formula & space group & system & functional & result \\
\hline
TlGaSeTe & No. 187 & -4.5% (0001) biaxial strain, out-of-plane dimension fixed & r2SCAN+D3(BJ) & mean NN distance 2.644 Å; smallest first-neighbour distance of gallium 2.415 Å; first-shell Ga bond distance (max.) 2.491 Å \\
KScS$_{2}$ & No. 5 & lattice fixed to that of KAlS$_{2}$ & r2SCAN & mean NN distance 2.545 Å; average Sc-site bond length (4 nearest neighbors) 2.399 Å \\